Simulation summary

At the HSE level, an O atom (bonded to 2 Si at 1.64 Å with an angle of 123°; 2.7 Å from the defect's centre; 3.6 Å into the amorphous SiO2 from the interface) at a Si dangling bond (backed by three O) with added OH (charge 0; 4.5 Å into the amorphous SiO2 from the interface) in a stack of Si₀.₇₅Ge₀.₂₅(110)/SiO₂ heterostructure with the Si₀.₇₅Ge₀.₂₅ epitaxially strained to Si (remark: one small model of the interface) shows a ground-state IAO charge of O of -0.91 e.
According to LAK on r2SCAN geometries, an O atom (neighbours Ga at 1.87 Å (which has 4 O), In at 2.00 Å (4 O), In at 2.25 Å (5 O); 2.16 Å from the defect) at an O vacancy (charge +2; the missing O was bonded to 3 In and 1 Ga; nearest metals In at 2.3 Å, Ga at 2.4 Å, In at 2.6 Å, In at 2.8 Å and In at 3.8 Å) in non-crystalline In-Ga oxide of metal composition In:Ga = 1:1 (remark: such values missed their lab check; a learned potential made the glass) has a ¹⁷O C_Q of 6.50 MHz and an asymmetry parameter η of the electric field gradient tensor of 0.28.
At the GGA-PBEsol level, Mg diffusion along the Cu(111)/Al-terminated α-Al₂O₃(0001) coincidence interface (surface cell ratio 13:4, misorientation 13.9°, ε1 = -4.2% and ε2 = -4.2% in Al₂O₃) (remark: the same calculation in r2SCAN missed its lab check; an idealized interface; metastable, as the host can rebuild around the defect; the cell's two interfaces act on each other across the thin layer) shows an E_m of the substitutional Mg–Cu vacancy pair along [1̄01] of 1.58 eV, an E_m of the substitutional Mg–Cu vacancy pair along [12̄1] of 1.58 eV, a magnesium interstitial or interstitialcy migration barrier in the [1̄01] direction of 1.26 eV and a magnesium interstitial or interstitialcy migration barrier in the [12̄1] direction of 1.26 eV.
According to r2SCAN with half a core hole, an O atom (neighbours In at 2.16 Å (which has 6 O), In at 2.17 Å (6 O), In at 2.19 Å (5 O), In at 2.20 Å (5 O); 2.98 Å from the defect) at an O vacancy (charge +2; the missing O was bonded to 2 In and 2 Zn; nearest metals In at 2.3 Å, In at 2.6 Å, Zn at 2.7 Å, Zn at 3.0 Å and Zn at 3.1 Å) in In-Ga-Zn oxide (amorphous, 2:1:3 metal atomic ratio) (1 eV broadening, energies calibrated against the measured ZnO peak) (remark: such values missed their lab check; a learned potential made the glass) has an onset energy of the oxygen K-edge NEXAFS spectrum at the 0.25 Mb level of 531.38 eV, an E_centroid (O K-edge XAS, 528–548 eV) of 538.16 eV, a position of the 1st of 3 absorption peaks at the O K edge of 533.2 eV, an O K-edge absorption peak energy (2nd of 3 peaks) of 537.9 eV and an energy position of peak 3 of 3 in the O K-edge absorption spectrum of 540.4 eV.
At the r²SCAN level, t-phase HfO₂ (P42/nmc) with 6.25% Lu (cation-site basis) and 1.56% compensating O vacancies (O-site basis) (in-plane lattice fixed to the polar phase's (111) plane at -2% biaxial strain, most stable orientation of this phase, one Hf₃₀Lu₂O₆₃ special quasirandom structure) (remark: the same calculation in r2SCAN+rVV10 missed its lab check; the tetragonal cell is distorted, and is tetragonal only on average) shows an energy relative to the polar o-phase (Pca2_1) film of 23.5 meV per formula unit.
At the harmonic transition-state theory on r2SCAN+rVV10//rev-vdW-DF2 level, the reaction MoO(OH)I2* → MoOI2* + OH* on Mo(111) (remark: the same calculation in rev-vdW-DF2 missed its lab check on barriers; a bond is so stretched that an adsorbate may be little more than its pieces) shows a log10 of the reverse rate coefficient in s⁻¹ per surface site at 300 °C, for unit coverages of the reacting species of 10.8.
According to harmonic transition-state theory on rev-vdW-DF2, the reaction W((CH3)3CN)2(N(CH3)2)2* → W((CH3)3CN)(N(CH3)2)2* + (CH3)3CN* on W(110) (remark: this method missed its lab check on barriers) has a log10 k_fwd (s⁻¹) at 200 °C of 8.0, a log10 k_fwd (s⁻¹) at 300 °C of 9.0, a log10 k_fwd (s⁻¹) at 400 °C of 9.7, a log10 of the reverse rate coefficient in s⁻¹ per surface site at 300 °C, for unit coverages of the reacting species of -7.3 and a log10 of the reactive sticking coefficient at 300 °C of 0.0.
At the optB88-vdW//rev-vdW-DF2 level, the reaction CHCHCHC* + O* → CCHCHC* + OH* on the Pt(111) surface (remark: not checked against measurements) shows a ΔE_rxn (species adsorbed separately) of 0.02 eV.
According to HSE06 on r2SCAN geometries, an H atom (neighbours Ga at 1.65 Å (which has 4 O), Ga at 1.95 Å (3 O); nearest O at 2.55 and 2.58 Å) at an O vacancy holding one H (charge 0; as H on metal; the missing O was bonded to 3 Ga; nearest metals Ga at 1.8 Å, Ga at 1.9 Å, Ga at 2.5 Å, Ga at 3.0 Å and Zn at 3.0 Å) in non-crystalline Ga-Zn oxide of metal composition Ga:Zn = 5:1 (remark: not checked against measurements; a learned potential made the glass; this form is never the stable one in HSE06) has a Fermi contact term of the ¹H hyperfine interaction of 57 MHz, an A_min(¹H) (hyperfine principal value of smallest magnitude) of 48.4 MHz, a ¹H hyperfine coupling tensor principal component (intermediate in magnitude) of 50.1 MHz and a principal hyperfine parameter A_ii of ¹H (largest in magnitude) of 72.5 MHz.
At the PBEsol ΔSCF on r2SCAN+rVV10 geometries level, a surface F atom (bonded to Si, and to Al of the adsorbate; level with the adsorbate-free surface's top heavy atom) beside intact adsorbed AlMe3 on β-Si₃N₄ (0001) covered by 6.0 F and 6.0 NH per square nanometre (surface concentration Γ = 0.67 nm⁻²) (remark: its lab check passed, but had no case like this; at best metastable, as a reacted form is lower) shows a BE(F 1s) relative to E_vac of the surface prior to adsorption (single-line experimental calibration) of 692.48 eV.
At the r2SCAN ΔSCF level, an O atom (neighbours Ga at 1.87 Å (which has 4 O), Ga at 1.88 Å (4 O), Ga at 1.97 Å (4 O); 1.99 Å from the defect) at an O vacancy (charge +2; the missing O was bonded to 1 In and 2 Ga; nearest metals Ga at 2.1 Å, Ga at 2.3 Å, In at 2.4 Å, Ga at 3.1 Å and Ga at 3.2 Å) in non-crystalline In-Ga oxide of metal composition In:Ga = 1:5 (remark: not checked against measurements; a learned potential made the glass; includes a lasting rearrangement of the glass; without the cell's charged background, about 0.2 eV higher per unit of positive charge) shows a ΔE_B(O 1s) with respect to the pristine-film O average of 0.57 eV.
According to r²SCAN, Pca2₁ ZrO₂ with 3.12% Be on cation sites, compensated by vacancies on 1.56% of O sites (in-plane lattice fixed to the polar phase's (001) plane at 0% biaxial strain, most stable orientation of this phase, one Zr₃₁BeO₆₃ special quasirandom structure) (remark: not checked against measurements) has a calculated electronic band gap (counting any defect levels) of 4.11 eV.
According to optB88-vdW//rev-vdW-DF2, surface decomposition of SiHBr₃* to SiBr₃* + H* on the Si termination of Mo₅Si₃(110) (remark: not checked against measurements) has a ΔE_rxn (species adsorbed separately) of -1.25 eV.
According to rev-vdW-DF2, RhCl(CO)₂* → Rh(CO)₂* + Cl* on Rh(111) already carrying 5.0 × 10¹⁴ C₂H₅/cm² (lateral cell area: 1.01 nm²) (remark: this method missed its lab check on clean surfaces' barriers) has an E_a,app (from the gas-phase reactant) of -2.20 eV and a ΔΔE_TS (covered − clean, each vs. gas phase) of 1.14 eV.
According to rev-vdW-DF2, the reaction H₂* → 2 H* on Ru(101̄5) precovered with 2.4 Me-amd per nm² (1.69 nm² cell, Me-amd: N,N'-dimethylacetamidinate) (remark: this method missed its lab check on clean surfaces' barriers) has a reverse barrier referenced to the products adsorbed separately of 1.03 eV.
According to ωB97M-V with measured sublimation enthalpies and rev-vdW-DF2's formation energy of the solid, the reaction Sc(acac)3(g) + SiH2I2(g) → ScSi(s) + 9/2 C2H2(g) + 6 CO(g) + 7 H2(g) + 2 I(g) (acac: acetylacetonate) (remark: this method missed its lab check) has a ΔH_rxn(298 K) of 24.32 eV.
At the r2SCAN+rVV10 level, the reaction TiCl4 → TiCl3* + Cl* (dissociative adsorption) on bare monoclinic HfO2(-111) (1.31 nm² cell) (remark: so low a frequency is only rough) shows a lower limit of the transition-state imaginary vibrational frequency of 72 cm^-1.
According to PBEsol on HSE06 geometries, La on Zr's site next to a vacancy of O in monoclinic ZrO2 [P21/c] (charge +2, spin 1/2, on the O site with 3 Zr at a mean 2.09 Å, about C1 symmetry, nucleus: Zr with 6 O at 1.98 to 2.15 Å, 2.15 Å from the atom with the most spin) has a ⁹¹Zr quadrupole coupling constant C_Q of 51.1 MHz and a site spin magnetisation (Voronoi-cell integration) of -0.017 electrons.
According to r2SCAN+rVV10, CF₂ on 1 ML F-capped Si(111) (one F atop each top Si) (associative (non-dissociative) adsorption at 0.87 nm⁻²) (remark: an idealized termination; at best metastable, as a reacted form is lower in r2SCAN+rVV10) has a surface distortion energy of 0.13 eV, a deformation energy of the adsorbate of 0.01 eV, an adsorbate-surface interaction energy E_int at the adsorbed geometry of -0.38 eV, a dispersion component of the adsorption energy from the nonlocal correlation functional of -0.15 eV, an adsorption-induced change in zero-point energy of 0.05 eV and a maximum harmonic frequency of the adsorbate of 1236 cm^-1.
According to rev-vdW-DF2, the band of the in-plane vibration of H bonded to three Ir (the lower in wavenumber of 2 such; one mode per cell) at the reacting site before the step OMe* + H* → MeOH (earlier: MeOH dissociates at a bond to H) on bare iridium (111) substrate (A_cell = 1.0 nm²) (remark: such values missed their lab check in r2SCAN+rVV10) has a wave number (harmonic) of 585 cm^-1.
At the optB88-vdW//rev-vdW-DF2 level, the reaction NH* + O* → OH* + N* on Co/Si-terminated CoSi2(110) (remark: the same calculation in rev-vdW-DF2 missed its lab check; the top lies below the separated reactants or products) shows an E_a relative to separately adsorbed reactants of 1.43 eV.
At the PBEsol on HSE06 geometries level, the F_O-F_O associate in α-quartz germanium dioxide [P3₁21, #152] (charge -1, spin 1/2, about C1 symmetry, nucleus: Ge with 2 O at 1.82 Å, 1 F at 1.83 Å and 1 Ge at 2.67 Å, with the most spin) (remark: this charge is never the stable one) shows a C_Q(⁷³Ge) of 48.0 MHz and a site spin magnetisation (Voronoi-cell integration) of 0.258 electrons.
According to optB86b-vdW on r2SCAN geometries, a Bi_Nb center in NbAl₃ (niobium trialuminide) [I4/mmm, #139] (chemical potentials bounded by the elemental phases or spontaneous vacancy formation, competing compounds not considered) (remark: not checked against measurements) has a solution energy of Bi under Nb-rich conditions, relative to bulk Bi of 5.54 eV and a solution energy of Bi under Al-rich conditions, relative to bulk Bi of 3.86 eV.
According to r2SCAN with semicore states, an O atom (bonded to 1 In and 3 Zn at 1.98 to 2.05 Å) in amorphous In-Zn oxide (In:Zn = 1:2) (defect-free, quenched sample 6) (remark: such values missed their lab check; a learned potential made the glass) has a ¹⁷O C_Q of -2.08 MHz.
At the HISS level, aluminum on the zirconium site near the interface of a-ZrO₂ on a-Al₂O₃ (1.3 Å into the amorphous ZrO2 from interface 1, at a site bonded to 7 O, Fermi level at the VBM of amorphous ZrO2, against fcc Al and hcp Zr) (remark: one site in one model; not converged with the cell's size; a hybrid's energy for a metal is a doubtful reference; not checked against measurements) shows a formation energy of the +2 charge state of 0.09 eV, a formation energy of the +1 charge state of 1.60 eV and a formation energy of the 0 charge state of 4.70 eV.
According to optB88-vdW//rev-vdW-DF2, the reaction Hf(N(CH3)2)3Cp(g) + SiHCl3(g) → HfSi(s) + 7/2 C2H4(g) + 3 HCN(g) + CH4(g) + 3 HCl(g) (remark: this method missed its lab check, putting depositions too far uphill) has an E_elec(products) − E_elec(reactants) of 9.48 eV, a reaction free energy ΔG(T = 200 °C, p_i = 1 bar for each gas) of 2.64 eV, a reaction free energy ΔG(T = 300 °C, p_i = 1 bar for each gas) of 1.37 eV and a reaction free energy ΔG(T = 400 °C, p_i = 1 bar for each gas) of 0.11 eV.
At the HSE level, an Ag_Al center in α-alumina [R3̄c, #167] (net spin moment: 2 μB for charge 0, 1 μB for charge -1) (remark: such values missed their lab check) shows a luminescence band width at 0 K for capture of a hole by the defect with charge -1 of 0.63 eV.
According to r2SCAN+rVV10 on rev-vdW-DF2 geometries, an ordered monolayer of the phosphonic acid C8H19O3P (R-PO(OH)2 → RPO3H* + ½ H2, R = octyl) on bare θ-TaN(0001), ending in Ta (4.48 molecules per nm², 1 per cell) (remark: not checked against measurements) has a work function of the bare surface of 5.25 eV.
At the CCSD(T)//ωB97X-D3(BJ) level, the gas-phase dissociative ionization e⁻ + GeHEt3 → GeEt3⁺ + H + 2 e⁻ (remark: not checked against measurements) shows a thermochemical threshold at 0 K of 9.77 eV.
According to RPBE//r2SCAN+rVV10, the reaction In(tfac)* + 2 F* → In vacancy + InF2(tfac)(g) (tfac = trifluoroacetylacetonate) at a top In atom (originally bonded to 6 F) on InF3(01-12) (1.17 nm² cell) (remark: not checked against measurements) has an etch product desorption energy of 2.44 eV.
At the r²SCAN level, N-decorated O vacancy near the interface of amorphous HfO₂ on amorphous InGa₃Zn₂O₈ (at a depth of 1.4 Å in amorphous InGa₃Zn₂O₈ from interface 1) (remark: one site in one model; a metastable level in HSE06; the glass itself may hold the carrier; the same calculation in HSE06 missed its lab check) shows a thermodynamic charge-state transition energy (0/-1) measured from the valence band top of amorphous InGa₃Zn₂O₈ of 1.18 eV.
According to r2SCAN+rVV10, the reaction CH(CH3)2* → H* + C3H6(g) (β-hydride elimination; the group's β H atom goes to a surface Ge atom that is two bonds from its site) at the two atoms of one dimer (Ge-CH(CH3)2 and Ge-H) on Ge(001) 2×1 surface without co-adsorbates (lateral cell area of 2.56 nm²) has a H-Ge bond length of the newly formed bond in the product of 1.55 Å.